Simulation summary

PBEsol on HSE06 geometries gives Cr on Si's site in beta-Si3N4 in P63/m (charge -1, spin 3/2, about Cs symmetry, nucleus: N with 2 Si at 1.68 Å and 1 Cr at 1.89 Å, 1.89 Å from the atom with the most spin) a ¹⁴N Fermi contact hyperfine constant of -4.01 MHz, a nitrogen-14 anisotropic hyperfine parameter (A∥ − a)/2 of 0.79 MHz, a ¹⁴N NQCC of -1.71 MHz and a site spin magnetisation (Voronoi-cell integration) of 0.047 electrons.